| Crystal | Symmetry | Case | Method | Remark | Result |
|---|---|---|---|---|---|
| AgIrTe4 | P2/m | - | r2SCAN+rVV10 | - | average volume per atom 26.4 Å³/atom |
| intermetallic Ti₂Co₄Al₃ | P3̄m1, trigonal | - | r2SCAN | - | position of the reflectivity dip 740 nm; reflectivity at the dip wavelength 45 % |
| lanthanum nickel oxide (La₂Ni₂O₅) | P4₂/m, tetragonal | - | r2SCAN+U | - | bulk elastic modulus 146 GPa |
| CsYbP₂O₇ | P2₁/c, monoclinic | - | r2SCAN | - | B/G ratio 1.59; longitudinal wave velocity 4.29 km s⁻¹; transverse elastic wave velocity v_t 2.51 km s⁻¹; mean sound speed 2.78 km s⁻¹; Debye temperature T_D 326 K; minimal lattice thermal conductivity (k_min) 0.80 W/mK |
| NaNpPo₂ | R3̄m, rhombohedral | - | r2SCAN+rVV10 | - | Np magnetic moment 3.89 μ_B; Po magnetic moment -0.05 μ_B |
| SrZnGa | Imm2 | - | r2SCAN | - | real permittivity ε′ at 633 nm 0.79; imaginary dielectric function ε_2(633 nm) 27 |
| intermetallic Y₂Cu₆Zn | P3̄m1, trigonal | - | r2SCAN | - | electric field gradient V_zz at Y -0.58 ×10²¹ V/m²; Y-site field-gradient asymmetry parameter 0.00; electric field gradient V_zz at Cu 2.21 ×10²¹ V/m²; Cu-site field-gradient asymmetry parameter 0.18; magnitude of e²qQ/h at the Cu site 11.8 MHz; highest-frequency Cu NQR line 5.91 MHz |
| cubic PbMnO₃ | - | - | r2SCAN+U | - | reflectivity for light of wavelength 450 nm 16 %; reflectivity for light of wavelength 550 nm 16 %; reflectivity for light of wavelength 633 nm 14 %; reflectivity for light of wavelength 650 nm 13 % |
| intermetallic Zr₃MoAl₈ | R3m, rhombohedral | - | r2SCAN | - | electric field gradient V_zz at Mo -0.99 ×10²¹ V/m²; Mo-site field-gradient asymmetry parameter 0.00; magnitude of e²qQ/h at the Mo site 0.527 MHz; highest-frequency Mo NQR line 0.158 MHz |
| intermetallic Sc₂Mg₃Co₂ | Cmmm, orthorhombic | - | r2SCAN | - | bulk elastic modulus 57 GPa |
| thallium erbium telluride (TlErTe₂) | R3̄m, rhombohedral | - | r2SCAN+rVV10 | 4f levels left out | dE_g/dP -143 meV/GPa; theoretical derivative of the band gap with respect to ln V 5.34 eV; theoretical direct band gap deformation potential ∂E_g,dir/∂ln V 3.87 eV; bulk modulus (K) 37.2 GPa |
| CsY(SeO₃)₂ | Pa3̄, cubic | - | HSE06 | - | theoretical E_g^dir 5.57 eV; theoretical E_g^SOC 5.51 eV |
| potassium iridium chloride (KIrCl₆) | C2/c, monoclinic | - | r2SCAN+rVV10 | - | total magnetic moment per atom 0.00 μB/atom |
| Sc₈SiAs₃Te₄ | R3̄m, rhombohedral | - | r2SCAN | - | average volume per atom 23.0 Å³/atom |
| Ba5P2OS | Cmc21 | - | r2SCAN+rVV10 | - | Ba 5p orbital occupancy per atom 5.9; barycentre of the filled part of the Ba 5p band referenced to the valence band edge E_v -13.21 eV; P 3p orbital occupancy per atom 4.9; barycentre of the filled part of the P 3p band referenced to the valence band edge E_v -0.93 eV; O 2p orbital occupancy per atom 5.2; barycentre of the filled part of the O 2p band referenced to the valence band edge E_v -3.01 eV |
| intermetallic SrNiIr₂Ga₄ | R3̄m, rhombohedral | - | r2SCAN | - | interband imaginary permittivity ε″ at 3 eV 9.0; interband imaginary permittivity ε″ at 5 eV 5.5 |
| praseodymium arsenide (PrAs₂) | P2₁/c, monoclinic | - | GW (G0W0@HSE06) | 4f levels left out | theoretical E_g^dir 1.18 eV; Z(VBM) 0.78; CBM quasiparticle weight Z 0.78 |
| LiCe₂AgO₂Te₂ | P4̄m2, tetragonal | - | r2SCAN | - | E_VBM − E_VBM(opposite spin) 0.92 eV; E_CBM(opposite spin) − E_CBM 0.60 eV |
| intermetallic BaNiGa | P2₁/c, monoclinic | - | r2SCAN | - | reflectivity for light of wavelength 450 nm 47 %; reflectivity for light of wavelength 550 nm 46 %; reflectivity for light of wavelength 633 nm 48 %; reflectivity for light of wavelength 650 nm 49 % |
| Sr₅Ca₃Mn₇TiO₂₄ | Cm, monoclinic | - | r2SCAN+U | - | conduction-band density-of-states effective mass 1.4 m_e; conduction band effective density of states N_c at 300 K 4e+19 per cm³; ΔE to next CB (same spin) 0.00 eV; energy separation to the opposite-spin conduction band minimum 0.00 eV; hole effective mass m_p* 1.7 m_e; hole DOS effective mass 2.5 m_e |
| intermetallic CrNiPt₂ | P4/mmm, tetragonal | - | r2SCAN | metallic, and in good metals electrons carry most of the heat | B/G ratio 1.94; longitudinal wave velocity 4.93 km s⁻¹; transverse elastic wave velocity v_t 2.72 km s⁻¹; mean sound speed 3.04 km s⁻¹; Debye temperature T_D 378 K; minimal lattice thermal conductivity (k_min) 1.0 W/mK |
| orthorhombic GdScO₃ | - | - | r2SCAN | - | bulk elastic modulus 177 GPa |
| Cs3CrS3 | Cmce | - | r2SCAN+rVV10 | - | saturation magnetic polarisation J_s 0.15 T |
| La₄SnCSb | Cmcm, orthorhombic | Mössbauer hyperfine parameters of 121Sb | r2SCAN | - | Sb isomer shift δ (vs. InSb) 1.32 mm/s; nuclear quadrupole coupling constant of antimony 2.91 mm/s; electric field gradient V_zz at Sb -6.64 ×10²¹ V/m²; Sb-site field-gradient asymmetry parameter 0.71 |